With HISS, we obtain for the (111) surface plane of Cu3Au-type Pd3Mn (6.7 Å thick film) (remark: doubtful) a D(E) averaged from about 0.2 eV below to about 0.2 eV above E_F of 0.366 states/eV per atom and a spin polarisation near the Fermi level of -15.25 %.
Calculations on the (010) surface plane of Ga3InCu (P21/m) (7.8 Å thick film) with HSEsol yield a D(E) averaged from about 0.2 eV below to about 0.2 eV above E_F of 0.318 states/eV per atom.
Calculations on the (001) surface plane of In2NiCa (Cmcm) (11.3 Å thick film) with AM05 yield a D(E) averaged from about 0.2 eV below to about 0.2 eV above E_F of 0.641 states/eV per atom.
With DFT-HSE06, we obtain for the (100) surface plane of BiCuBaAs (P4/nmm) (10.9 Å thick film) a D(E) averaged from about 0.2 eV below to about 0.2 eV above E_F of 0.483 states/eV per atom.